Simulation summary

[PBEsol on HSE06 geometries] Ge, Mn_i, at the measured lattice, charge +2, spin 5/2, about Td symmetry, nucleus: Mn with 10 Ge at 2.57 to 2.88 Å, part of the defect and with the most spin (remark: not checked against measurements): manganese-55 quadrupolar coupling constant = 0.00 MHz